monoclinic LiCo4Ge2P10 (C2/m) was studied in a learned potential, which relaxed it where DFT didn't, where its MLIP-relaxed volume equals 13.98 A^3/atom, its formation energy of the structure optimised solely with a machine-learnt potential equals -0.424 eV/atom and its energy above the convex hull after relaxation with a machine-learned potential alone equals 81 meV per atom.
cubic PtBeAl (F-43m) was studied in a learned potential, which relaxed it where DFT didn't, where its MLIP-relaxed volume equals 14.97 A^3/atom, its formation energy of the structure optimised solely with a machine-learnt potential equals -0.521 eV/atom and its energy above the convex hull after relaxation with a machine-learned potential alone equals 295 meV per atom.
orthorhombic TaIrZn (Cmcm) was studied in a learned potential, which relaxed it where DFT didn't, where its MLIP-relaxed volume equals 15.60 A^3/atom, its formation energy of the structure optimised solely with a machine-learnt potential equals -0.464 eV/atom and its energy above the convex hull after relaxation with a machine-learned potential alone equals 10 meV per atom.
rhombohedral KSnO2 (R-3m) was studied in the learned potential PET-MAD, at its own relaxed structure and not DFT's, where its MLIP-relaxed volume equals 15.87 A^3/atom, its formation energy of the structure optimised solely with a machine-learnt potential equals -1.454 eV/atom and its energy above the convex hull after relaxation with a machine-learned potential alone equals 286 meV per atom.
La2NiN (Cmcm) was studied in the learned potential PET-OMATPES, at its own relaxed structure and not DFT's, where its MLIP-relaxed volume equals 20.48 A^3/atom, its formation energy of the structure optimised solely with a machine-learnt potential equals -0.890 eV/atom and its energy above the convex hull after relaxation with a machine-learned potential alone equals 20 meV per atom.
Within a learned potential, which relaxed it where DFT didn't, tetragonal Ti2Ge2SbTe (P4mm) is found to have a MLIP-relaxed volume of 18.78 A^3/atom, a formation energy of the structure optimised solely with a machine-learnt potential of -0.528 eV/atom and an energy above the convex hull after relaxation with a machine-learned potential alone of 6 meV per atom.
Within a learned potential, which relaxed it where DFT didn't, Ir2Be2Ge (P-3m1) is found to have a MLIP-relaxed volume of 13.51 A^3/atom, a formation energy of the structure optimised solely with a machine-learnt potential of -0.093 eV/atom and an energy above the convex hull after relaxation with a machine-learned potential alone of 406 meV per atom.
rhombohedral Sc2Te (R3m) was studied in a learned potential, which relaxed it where DFT didn't, where its MLIP-relaxed volume equals 25.67 A^3/atom, its formation energy of the structure optimised solely with a machine-learnt potential equals -0.705 eV/atom and its energy above the convex hull after relaxation with a machine-learned potential alone equals 202 meV per atom.